DFT results

[PBE0] wurtzite aluminium nitride (P6₃mc), (O(N)–Si(Al)) defect complex: complex binding energy (positive = bound) for O(N)⁺ + Si(Al)⁺ → (O(N)-Si(Al))²⁺ = -1.11 eV, complex binding energy (positive = bound) for O(N)⁻ + Si(Al)⁺ → (O(N)-Si(Al))⁰ = 1.53 eV
[r2SCAN+rVV10] La2Ru (C2/m): bulk layer spacing d = 6.73 Å, closest atomic contact between neighboring layers = 4.07 Å
[r2SCAN+rVV10] AlCdAsSe (R3m), (112̄0) surface plane, outermost layer AlCdAsSe, subsurface AlCdAsSe, from the bulk band edges: E_vac − E_CBM = 4.09 eV
[r2SCAN+rVV10] In₂Ag₂Te₃S (C2), (110) surface plane, outermost layer S, subsurface In, from the bulk band edges: ionisation energy = 5.54 eV